Simulation summary

Compound & Space group & System & Method & Remark & Result \\
\hline
monoclinic K$_2$Tl$_3$InBr$_6$ & C2 & +1.5% biaxial strain in the (001) plane, other dimensions held & DFT (r2SCAN) & without LO-TO splitting & highest zone-center phonon 118 cm-1 \\
VCr3W2 & Amm2 & - & SevenNet-0 (machine-learned potential) & - & formation energy -0.14 eV/atom \\